trigonal lanthanum yttrium oxide (P3m1), -1.5% equibiaxial strain in (10-10), other strain components zero
functional: PBEsol
remark: without LO-TO splitting
highest zone-center phonon: 504 cm⁻¹

cubic tungsten trioxide, -3% [110] uniaxial strain
functional: vdW-DF-C09
remark: without LO-TO splitting
highest zone-center phonon: 648 cm⁻¹

tetragonal ordered Zn0.5Cd0.5Te (P-4m2), (001) plane strained biaxially by +3.6%
functional: PBEsol+D3(BJ)+U
remark: without LO-TO splitting
highest zone-center phonon: 176 cm⁻¹

cubic Au2Pb (Fd-3m), (001) plane strained biaxially by +1.6%
functional: PBEsol
remark: doubtful: the k-mesh, or the interpolation on it, may be too coarse; without LO-TO splitting
highest zone-center phonon: 181 cm⁻¹